LiSrB$_{9}$O$_{15}$ [R3c] by r2SCAN -> mean Bader basin volume V$_{Bader}$ of Li 3.4 Å3, mean Bader basin volume V$_{Bader}$ of Sr 18.4 Å3, mean Bader basin volume V$_{Bader}$ of B 1.5 Å3, mean Bader basin volume V$_{Bader}$ of O 16.4 Å3
Na$_{3}$La$_{2}$PuTe$_{6}$ [C2/m] by r2SCAN+rVV10 -> mean Bader basin volume V$_{Bader}$ of Na 10.3 Å3, mean Bader basin volume V$_{Bader}$ of La 23.5 Å3, mean Bader basin volume V$_{Bader}$ of Pu 23.5 Å3, mean Bader basin volume V$_{Bader}$ of Te 50.3 Å3
RbYZnBr$_{6}$ [P312] by r2SCAN+rVV10 -> mean Bader basin volume V$_{Bader}$ of Rb 29.5 Å3, mean Bader basin volume V$_{Bader}$ of Y 14.7 Å3, mean Bader basin volume V$_{Bader}$ of Zn 11.6 Å3, mean Bader basin volume V$_{Bader}$ of Br 40.4 Å3
tricalcium silicate [P6$_{3}$mc] by r2SCAN -> mean Bader basin volume V$_{Bader}$ of Ca 12.2 Å3, mean Bader basin volume V$_{Bader}$ of Si 2.9 Å3, mean Bader basin volume V$_{Bader}$ of O 16.6 Å3
La$_{3}$Au$_{2}$Si$_{3}$ [Cmcm] by r2SCAN -> mean Bader basin volume V$_{Bader}$ of La 23.0 Å3, mean Bader basin volume V$_{Bader}$ of Au 26.8 Å3, mean Bader basin volume V$_{Bader}$ of Si 23.7 Å3
Y$_{2}$MgRu$_{2}$ [Immm] by r2SCAN -> mean Bader basin volume V$_{Bader}$ of Y 16.6 Å3, mean Bader basin volume V$_{Bader}$ of Mg 7.5 Å3, mean Bader basin volume V$_{Bader}$ of Ru 32.4 Å3
MgGaSn$_{2}$ [P4/mmm] by r2SCAN -> mean Bader basin volume V$_{Bader}$ of Mg 8.1 Å3, mean Bader basin volume V$_{Bader}$ of Ga 20.2 Å3, mean Bader basin volume V$_{Bader}$ of Sn 32.5 Å3
Na$_{2}$InVCl$_{6}$ [P1] by r2SCAN+U+rVV10 -> mean Bader basin volume V$_{Bader}$ of Na 9.2 Å3, mean Bader basin volume V$_{Bader}$ of In 29.9 Å3, mean Bader basin volume V$_{Bader}$ of V 9.5 Å3, mean Bader basin volume V$_{Bader}$ of Cl 32.1 Å3
ZrNi2 [Cmcm] by r2SCAN -> mean Bader basin volume V$_{Bader}$ of Zr 13.6 Å3, mean Bader basin volume V$_{Bader}$ of Ni 14.4 Å3
Pu$_{2}$Ti$_{2}$O$_{5}$S$_{2}$ [I4/mmm] by r2SCAN -> mean Bader basin volume V$_{Bader}$ of Pu 17.0 Å3, mean Bader basin volume V$_{Bader}$ of Ti 7.5 Å3, mean Bader basin volume V$_{Bader}$ of O 14.4 Å3, mean Bader basin volume V$_{Bader}$ of S 22.3 Å3
Cs$_{2}$CaYbP$_{2}$ [P$\bar{4}$m2] by r2SCAN+rVV10 -> mean Bader basin volume V$_{Bader}$ of Cs 40.3 Å3, mean Bader basin volume V$_{Bader}$ of Ca 14.9 Å3, mean Bader basin volume V$_{Bader}$ of Yb 19.4 Å3, mean Bader basin volume V$_{Bader}$ of P 43.5 Å3
CaAmV$_{2}$O$_{8}$ [I$\bar{4}$m2] by r2SCAN -> mean Bader basin volume V$_{Bader}$ of Ca 11.1 Å3, mean Bader basin volume V$_{Bader}$ of Am 15.1 Å3, mean Bader basin volume V$_{Bader}$ of V 7.5 Å3, mean Bader basin volume V$_{Bader}$ of O 15.1 Å3
LuPt$_{2}$Cu$_{3}$ [R3m] by r2SCAN -> mean Bader basin volume V$_{Bader}$ of Lu 13.0 Å3, mean Bader basin volume V$_{Bader}$ of Pt 20.2 Å3, mean Bader basin volume V$_{Bader}$ of Cu 11.9 Å3
ScGa$_{2}$Al [P4/mmm] by r2SCAN -> mean Bader basin volume V$_{Bader}$ of Sc 11.2 Å3, mean Bader basin volume V$_{Bader}$ of Ga 20.2 Å3, mean Bader basin volume V$_{Bader}$ of Al 15.5 Å3
Rb$_{3}$AlF$_{7}$ [P4/mbm] by r2SCAN -> mean Bader basin volume V$_{Bader}$ of Rb 24.9 Å3, mean Bader basin volume V$_{Bader}$ of Al 3.0 Å3, mean Bader basin volume V$_{Bader}$ of F 15.3 Å3
HoZnPO [R$\bar{3}$m] by r2SCAN -> mean Bader basin volume V$_{Bader}$ of Ho 14.1 Å3, mean Bader basin volume V$_{Bader}$ of Zn 12.8 Å3, mean Bader basin volume V$_{Bader}$ of P 23.7 Å3, mean Bader basin volume V$_{Bader}$ of O 14.0 Å3
(NH4)2CrCl5·H2O [Pnma] by r2SCAN+U+rVV10 -> mean Bader basin volume V$_{Bader}$ of N 14.6 Å3, mean Bader basin volume V$_{Bader}$ of H 2.6 Å3, mean Bader basin volume V$_{Bader}$ of Cr 8.9 Å3, mean Bader basin volume V$_{Bader}$ of O 16.2 Å3, mean Bader basin volume V$_{Bader}$ of Cl 29.1 Å3
La$_{5}$YMg$_{6}$ [Cmmm] by r2SCAN -> mean Bader basin volume V$_{Bader}$ of La 32.8 Å3, mean Bader basin volume V$_{Bader}$ of Y 25.2 Å3, mean Bader basin volume V$_{Bader}$ of Mg 30.3 Å3
ScHfRu [Amm2] by r2SCAN -> mean Bader basin volume V$_{Bader}$ of Sc 11.7 Å3, mean Bader basin volume V$_{Bader}$ of Hf 19.0 Å3, mean Bader basin volume V$_{Bader}$ of Ru 25.5 Å3
MoCr$_{2}$Ga [Ama2] by r2SCAN -> mean Bader basin volume V$_{Bader}$ of Mo 16.4 Å3, mean Bader basin volume V$_{Bader}$ of Cr 11.9 Å3, mean Bader basin volume V$_{Bader}$ of Ga 14.7 Å3
YTiP2 [R-3m] by r2SCAN -> mean Bader basin volume V$_{Bader}$ of Y 14.4 Å3, mean Bader basin volume V$_{Bader}$ of Ti 10.2 Å3, mean Bader basin volume V$_{Bader}$ of P 25.3 Å3
Sc6RhCu5 [Cmmm] by r2SCAN -> mean Bader basin volume V$_{Bader}$ of Sc 11.3 Å3, mean Bader basin volume V$_{Bader}$ of Rh 26.3 Å3, mean Bader basin volume V$_{Bader}$ of Cu 21.7 Å3
TaFeIrGa [F$\bar{4}$3m] by r2SCAN -> mean Bader basin volume V$_{Bader}$ of Ta 12.9 Å3, mean Bader basin volume V$_{Bader}$ of Fe 12.1 Å3, mean Bader basin volume V$_{Bader}$ of Ir 20.3 Å3, mean Bader basin volume V$_{Bader}$ of Ga 12.0 Å3
CaCuScTe$_{3}$ [Cmcm] by r2SCAN+rVV10 -> mean Bader basin volume V$_{Bader}$ of Ca 15.0 Å3, mean Bader basin volume V$_{Bader}$ of Cu 15.3 Å3, mean Bader basin volume V$_{Bader}$ of Sc 11.8 Å3, mean Bader basin volume V$_{Bader}$ of Te 38.4 Å3